C (Fd-3m), Be on C's site next to S on C's site, charge -1, spin 1/2, about Cs symmetry, nucleus: C with 3 C at 1.50 to 1.54 Å and 1 S at 1.78 Å, 1.78 Å from the atom with the most spin; DD-PBE0 on HSE06 geometries; isotropic ¹³C hyperfine coupling a 157 MHz; axial ¹³C hyperfine coupling b (A∥ = a + 2b) 9.02 MHz; net spin on the atom (in its Voronoi cell) 0.090 electrons
4H-SiC (P63mc), Ag on Si's site, 4H polytype, charge +1, spin 1, on the hexagonal site of Si, about C1 symmetry, nucleus: C with 3 Si at 1.85 to 1.89 Å and 1 Ag at 2.12 Å, 3.51 Å from the atom with the most spin; PBEsol on HSE06 geometries; isotropic ¹³C hyperfine coupling a 7.12 MHz; axial ¹³C hyperfine coupling b (A∥ = a + 2b) 8.26 MHz; net spin on the atom (in its Voronoi cell) 0.192 electrons